Q: What does rev-vdW-DF2 give for Al(CH3CH(CH2)CH3)2(Me-amd) adsorbed on Al-terminated NiAl(100) (Me-amd: N,N'-dimethylacetamidinate) (remark: this method missed its lab check; some starts fell apart, so it may be short-lived)?
A: The E_ads (negative if bound) is -3.08 eV and the formation energy referenced to solid Al and gas-phase CH4, NH3 and H2 is 5.36 eV.

Task: estimate the RPBE//rev-vdW-DF2 result for Mo(CH2CHCH2)4 on CH2CHCH2/Mo(110) at a precoverage of 2.9 CH2CHCH2/nm² (1.75 nm² cell) (remark: the same calculation in rev-vdW-DF2 missed its lab check on clean surfaces; the layer rearranges into a higher form than its reference, and a lower one may exist; the search may have missed a lower arrangement of the layer).
Answer: E_ads (negative if bound) 1.20 eV

Task: estimate the optB88-vdW//rev-vdW-DF2 result for Ir(CH2CHCH2)(CO)3 on NH/Ir(111) at a precoverage of 5.6 NH/nm² (1.61 nm² cell) (remark: the same calculation in rev-vdW-DF2 missed its lab check on clean surfaces; a bond is so stretched that an adsorbate may be little more than its pieces; a ligand is bound by another atom than usual; the layer rearranges into a higher form than its reference, and a lower one may exist; an adsorbed state may be short-lived; the layer has a lower arrangement that the search missed; the search may have missed a lower arrangement of the layer).
Answer: E_ads (negative if bound) -2.73 eV

Task: estimate the optB88-vdW//rev-vdW-DF2 result for Zn atom adsorbed on Rh(111) at a Zn precoverage of 15.9 nm⁻² (1.57 nm² cell) (remark: the same calculation in rev-vdW-DF2 missed its lab check on clean surfaces).
Answer: E_ads (negative if bound) -0.42 eV

Q: What does rev-vdW-DF2//r2SCAN+rVV10 give for WCl5 on the hydroxylated (001) facet of monoclinic-phase HfO2 bearing 7.6 bridging OH nm⁻² (coverage 0.95 per nm², intact) (remark: not checked against measurements; a bond of the surface opens)?
A: The adsorption energy E_ads (negative = exothermic) is -2.30 eV.

Task: estimate the r2SCAN+rVV10//rev-vdW-DF2 result for SiHCl3 adsorbed on Si-terminated tetragonal MoSi2(112) precovered with 3.6 (Cp) per nm² (1.65 nm² cell) (remark: the same calculation in rev-vdW-DF2 missed its lab check on clean surfaces; the search may have missed a lower arrangement of the layer).
Answer: E_ads (negative if bound) -0.37 eV

Q: What does optB88-vdW//rev-vdW-DF2 give for the F adatom on Al/Rh-terminated RhAl(110) at an initial Cl coverage of 3.0 nm⁻² (1.01 nm² cell) (remark: the same calculation in rev-vdW-DF2 missed its lab check on clean surfaces)?
A: The E_ads (negative if bound) is -4.89 eV and the adsorption energy relative to that on the clean surface (positive = destabilized) is -0.13 eV.

Task: estimate the HSE06-D3//r2SCAN+rVV10 result for acetic acid adsorbed on bare α-Al2O3(1-102) (coverage 0.82 per nm², intact) (remark: at best metastable, as a reacted form is lower in r2SCAN+rVV10).
Answer: adsorption energy E_ads (negative = exothermic) -1.92 eV

Q: What does optB88-vdW//rev-vdW-DF2 give for H2 adsorbed on Ru(10-15) precovered with 2.4 Me-amd per nm² (1.69 nm² cell, Me-amd: N,N'-dimethylacetamidinate) (remark: the same calculation in rev-vdW-DF2 missed its lab check on clean surfaces; an adsorbed state may be short-lived; it may split as it lands)?
A: The E_ads (negative if bound) is -0.36 eV.

Q: What does RPBE//rev-vdW-DF2 give for CH3 adsorbed on the N(CH3)2-precovered, Si-terminated C54-TiSi2(111) surface (3.7 N(CH3)2/nm²) (1.36 nm² cell) (remark: the same calculation in rev-vdW-DF2 missed its lab check on clean surfaces)?
A: The E_ads (negative if bound) is -1.37 eV and the adsorption energy relative to that on the clean surface (positive = destabilized) is 0.35 eV.

Q: What does optB88-vdW//rev-vdW-DF2 give for SiH3Cl adsorbed on Si-terminated Mo3Si(110) precovered with 17.7 Mo per nm² (1.35 nm² cell) (remark: the same calculation in rev-vdW-DF2 missed its lab check on clean surfaces; an adsorbed state may be short-lived; it may split as it lands)?
A: The E_ads (negative if bound) is -0.89 eV.

Task: estimate the RPBE//rev-vdW-DF2 result for cyclo[CH2CH2CH2CH2CHCH]* on Al/Ru-terminated RuAl(110) (remark: the same calculation in rev-vdW-DF2 missed its lab check).
Answer: E_ads (negative if bound) -0.04 eV and ΔE_form (ref. CH4(g) and H2(g)) 5.98 eV